* SiC in Imm2, -4.5% biaxial strain parallel to (001): GFN1-xTB (tight binding) energy relative to the unstrained cell 48.66 meV/atom, mean in-plane stress, positive in tension -15.49 GPa
* Al4GaP4Sb in Cm, -3% biaxial strain parallel to (001): PBE energy relative to the unstrained cell 16.58 meV/atom, mean in-plane stress, positive in tension -4.031 GPa
* HfNb3Si3Ge in Pm: PBE density of states within about 0.2 eV of the Fermi level 0.572 states/eV per atom
* GeF2 in Pnma, -0.75% biaxial strain in the (001) plane: PBE+D3(BJ) (remark: doubtful) hole mass (harmonic mean over directions) 6.980 m_e
* NiPdSi2 in P21, under 12 GPa pressure: PBEsol computed band gap 0.00 eV
* SiGe in Pmma, -0.5% biaxial strain in the (001) plane: r2SCAN computed band gap 0.53 eV; vs experiment: Si0.5Ge0.5 (alloy, amorphous): optical gap 1.43 eV (film, hydrogenated a-Si,Ge:H, about 50 at.% Ge, magnetron sputtered, Tauc plot)
* TaNbP2 in Imm2, +4.5% strain applied along the [010] axis: r2SCAN lattice constant a 3.273 Å, lattice constant b 3.486 Å, lattice constant c 11.29 Å, density 8.656 g/cm³, mean distance to the nearest neighbour 2.540 Å, shortest distance from P to its first shell of neighbours 2.521 Å
* InGaPAs in R3m, +0.5% biaxial strain parallel to (0001): PBEsol lattice constant a 4.090 Å, lattice constant c 20.07 Å, density 4.977 g/cm³, mean distance to the nearest neighbour 2.472 Å, shortest distance from In to its first shell of neighbours 2.544 Å, longest distance from In to its first shell of neighbours 2.569 Å
* RuCo in R-3m: PBE (remark: not the ground state) net magnetic moment 0.54 μB/atom
* In3GaSe3S in P3m1: r2SCAN+D3(BJ) hole mass (harmonic mean over directions) 0.283 m_e
* hcp Fe in P63/mmc: MEAM (force field) (remark: without LO-TO splitting) highest zone-center phonon frequency 257 cm-1
* Y2Bi2AsCl in P3m1: r2SCAN+D3(BJ) volume 29.8 Å³/atom
* PdNiAg2 in Pmmm, -0.8% biaxial strain parallel to (010): RPBE net magnetic moment 0.12 μB/atom
* MgAg2Al in Fm-3m: r2SCAN volume 16.8 Å³/atom
* Ti3VO8 in P-4m2, +3% strain applied along the [001] axis: PBEsol net magnetic moment 0.08 μB/atom
* CrVO4 in Cmmm: PBEsol net magnetic moment 0.50 μB/atom
* RhCo in R-3m, uniaxial ε_[1-100] = +2%, ε⊥ = 0: CHGNet 0.3.0 (machine-learned potential) energy relative to the unstrained cell 4.739 meV/atom, uniaxial stress, positive in tension 5.543 GPa
* BiSb3Se2Te4, isolated sheet, uniaxial Δa/a0 = +1% at fixed transverse dimensions, with a the shortest lattice vector: PBEsol electron affinity 4.53 eV
* Sn2S3Se in Imm2: PBEsol computed band gap 0.58 eV
* RuNiGe4 in R-3m, +3% biaxial strain parallel to (11-20): PBEsol strain normal to the (11-20) plane -4.324 %
* Sc5TiN6 in P-3m1: PET-OMat-S (machine-learned potential) bulk modulus 202 GPa
* Li3As in P63/mmc, fixed Li3P cell: WC shear modulus (Hill average) 37.48 GPa, Young's modulus (Hill average) 89.38 GPa, elastic constant C11 119.7 GPa, elastic constant C12 29.75 GPa, elastic constant C13 6.41 GPa
* Cd2OTe in P3m1: PBE volume 25.2 Å³/atom
* La2MoSbSe2 in P-4m2, under 3 GPa pressure: PBE volume 25.5 Å³/atom